Computed values

GaMo4Se8 (space group F-43m), +1.6% (001) biaxial strain by DFT (PBEsol) -> ρ 6.836 g/cc, average nearest-neighbor distance 2.446 Å, shortest Se–neighbor distance in the first coordination shell 2.434 Å, maximum distance from Se to its first-shell neighbors 2.730 Å, out-of-plane strain ε⊥ for the (001) orientation -1.542 %
Ge3Si (space group P-6m2), +1% uniaxial strain parallel to [0001] by Tersoff (force field) -> strain energy 1.075 meV per atom, σ (uniaxial, tension positive) 1.565 GPa